MgZn7O8 (space group #156), biaxially strained by +3% in the (0001) plane
functional: GGA-PBEsol
energy relative to the unstrained cell: 13.17 meV/atom
mean in-plane stress, positive in tension: 5.769 GPa

Hg2Zn3Se4Te (space group R3m), +0.5% biaxial strain in the (0001) plane
functional: GGA-PBEsol
energy relative to the unstrained cell: 0.385 meV/atom
mean in-plane stress, positive in tension: 0.472 GPa

M-type LuTaO4, biaxially strained by -0.8% in the (001) plane
functional: r2SCAN+SOC
energy relative to the unstrained cell: 1.280 meV/atom
mean in-plane stress, positive in tension: -2.200 GPa

BN (space group #216), shear strain of +1.5% between the [110] and [001] directions
functional: SCAN+rVV10
energy relative to the unstrained cell: 1.913 meV/atom
shear stress: 7.043 GPa

Hg4SSeTe2 (space group I-42m), -1.2% uniaxial strain along [110]
functional: PBEsol0+SOC
energy relative to the unstrained cell: 0.785 meV/atom
uniaxial stress, positive in tension: -0.669 GPa

TeAsCl (space group #186), -2.4% uniaxial strain parallel to [1-100]
functional: r2SCAN+D3(BJ)
energy relative to the unstrained cell: 3.350 meV/atom
uniaxial stress, positive in tension: -1.674 GPa

Pt5Au (space group #123), biaxially strained by +2.4% in the (001) plane, cell otherwise fixed
functional: SevenNet-0 (machine-learned potential)
energy relative to the unstrained cell: 24.72 meV/atom
mean in-plane stress, positive in tension: 9.567 GPa

ZnSiN2 (space group #166), -0.5% uniaxial strain parallel to [11-20]
functional: r²SCAN
energy relative to the unstrained cell: 0.334 meV/atom
uniaxial stress, positive in tension: -2.412 GPa

In3Ga5P2As6 (space group R3m), -0.8% biaxial strain in the (0001) plane
functional: GGA-PBEsol
energy relative to the unstrained cell: 1.349 meV/atom
mean in-plane stress, positive in tension: -1.138 GPa

SnPb3F4Br4 (space group #8), +0.8% uniaxial strain parallel to [010]
functional: r2SCAN+rVV10
remark: doubtful: the cells may differ in a second way, such as a distortion that only some of them made, so their differences needn't come from the stated change
energy relative to the unstrained cell: 0.036 meV/atom
uniaxial stress, positive in tension: 0.611 GPa

MgTe (space group #166), -2% uniaxial strain parallel to [11-20]
functional: rVV10
energy relative to the unstrained cell: 1.461 meV/atom
uniaxial stress, positive in tension: -0.707 GPa

MgCd3S4 (space group P-43m), -1.6% biaxial strain in the (001) plane
functional: r²SCAN
energy relative to the unstrained cell: 1.978 meV/atom
mean in-plane stress, positive in tension: -0.817 GPa

Mg3N2 (space group #167), -0.5% uniaxial strain parallel to [0001]
functional: r²SCAN
energy relative to the unstrained cell: 0.193 meV/atom
uniaxial stress, positive in tension: -0.941 GPa

ZrSn2S3Se3 (space group #156), +1.5% uniaxial strain parallel to [11-20]
functional: PET-MAD-S 1.6+D3(BJ) (machine-learned potential)
energy relative to the unstrained cell: 1.581 meV/atom
uniaxial stress, positive in tension: 1.477 GPa

InNbO4 (space group P2/c), +4.5% shear strain between [100] and [010]
functional: AM05
energy relative to the unstrained cell: 4.307 meV/atom
shear stress: 2.543 GPa

GaAlP2 (space group #115), biaxially strained by +1% in the (001) plane
functional: r²SCAN
energy relative to the unstrained cell: 1.776 meV/atom
mean in-plane stress, positive in tension: 1.445 GPa

AlB2N3 (space group #119), biaxially strained by +2.25% in the (110) plane
functional: SevenNet-0 (machine-learned potential)
energy relative to the unstrained cell: 10.42 meV/atom
mean in-plane stress, positive in tension: 9.896 GPa

Ba4BiAsO8 (space group Cmmm), -0.75% uniaxial strain along [100]
functional: GGA-PBEsol
energy relative to the unstrained cell: 0.361 meV/atom
uniaxial stress, positive in tension: -0.942 GPa

zinc blende BP (space group #216), -3.6% uniaxial strain parallel to [001]
functional: BLYP
energy relative to the unstrained cell: 15.41 meV/atom
uniaxial stress, positive in tension: -11.11 GPa

GaAl2As3 (space group #119), biaxially strained by -1.2% in the (110) plane
functional: PET-OMAD-S (machine-learned potential)
energy relative to the unstrained cell: 2.127 meV/atom
mean in-plane stress, positive in tension: -1.238 GPa

CaMg5Se6 (space group #12), biaxially strained by +1% in the (100) plane
functional: r2SCAN+rVV10
energy relative to the unstrained cell: 1.779 meV/atom
mean in-plane stress, positive in tension: 1.323 GPa

cubic spinel ZnGa2O4, +3% uniaxial strain parallel to [110]
functional: BEEF-vdW
energy relative to the unstrained cell: 5.953 meV/atom
uniaxial stress, positive in tension: 5.911 GPa

MgBiO3 (space group #148), biaxially strained by +2% in the (10-10) plane
functional: r²SCAN
energy relative to the unstrained cell: 8.051 meV/atom
mean in-plane stress, positive in tension: 4.693 GPa

half-Heusler TiIrAs (space group #216), biaxially strained by +1% in the (001) plane
functional: PET-OMAD-S+D3(BJ) (machine-learned potential)
energy relative to the unstrained cell: 1.757 meV/atom
mean in-plane stress, positive in tension: 1.773 GPa